First-principles data

We ran optB86b-vdW on H3ILiN (Cmc21, No. 36) and found that its step in the vacuum level across a free layer is 0.00 eV. We ran r²SCAN+rVV10 on BrI2V (C2/m, No. 12) and found that its step in the vacuum level across a free layer is 0.00 eV. We ran r²SCAN+rVV10 on SrSnF4 (P4/nmm) and found that its step in the vacuum level across a free layer is 0.00 eV.